Computed values

TaVGe2 (Cmcm) by r2SCAN -> total magnetic moment per atom 0.00 μB per atom
trigonal AlTaOs$_{2}$(11$\bar{2}$0) surface (P$\bar{3}$m1) by r2SCAN -> work function 4.85 eV
orthorhombic Y$_{4}$B (Pmma) by r2SCAN (remark: the magnetic order is undecided) -> total magnetic moment per atom 0.48 μB per atom
Zn2Co3AlS8 (P-43m) by r2SCAN -> formation enthalpy -0.78 eV/atom
MoRb₄S₅ (P2₁) by r2SCAN -> calculated bandgap energy 0.53 eV
monoclinic VTaS$_{6}$ (Pm) by r2SCAN -> largest local moment 1.18 Bohr magnetons, volume magnetization μ$_{0M}$ 0.00 T, magnitude of the spin polarisation of the Fermi-level density of states 0.00 %, magnetic energy difference ΔE = E$_{other}$ − E$_{FM}$ (lowest-energy other order) -9 meV per magnetic atom
orthorhombic IrVSi (Pnma) by r2SCAN+rVV10 -> total magnetic moment per atom 0.00 μB per atom
tetragonal Ni$_{4}$LaCa$_{7}$Li$_{4}$N$_{8}$ (P$\bar{4}$) by r2SCAN -> V/N 15.3 Å3/atom
monoclinic ScSrO (P2/m) by r2SCAN -> mass per unit volume 3.07 g/cm^3, E$_{hull}$ (compound itself excluded from the hull) 45 meV per atom, cohesive energy E$_{c}$ 4.99 eV/atom, DOS at the Fermi level 0.31 per eV per atom
trigonal MoIn$_{2}$O$_{6}$ (P321) by r2SCAN -> formation enthalpy -1.92 eV/atom
PdTe2 (Pa-3) by r2SCAN -> centroid of the occupied palladium d states -3.60 eV
monoclinic MoLuO$_{3}$ (P2$_{1}$/c) by r2SCAN -> mass per unit volume 8.93 g/cm^3, E$_{hull}$ (compound itself excluded from the hull) -13 meV per atom, cohesive energy E$_{c}$ 6.61 eV/atom
La3MoAs5 (P21/m) by r2SCAN+rVV10 -> V/N 24.9 Å3/atom
rhombohedral ordered MgSe$_{0.6}$S$_{0.4}$ (R$\bar{3}$m) by r2SCAN -> total magnetic moment per atom 0.00 μB per atom
Co2NiB (Pnma) by r2SCAN -> mass per unit volume 8.40 g/cm^3, E$_{hull}$ (compound itself excluded from the hull) 41 meV per atom, cohesive energy E$_{c}$ 5.21 eV/atom, DOS at the Fermi level 0.81 per eV per atom
Sb3Te5 (C2/m) by r2SCAN+rVV10 -> V/N 32.8 Å3/atom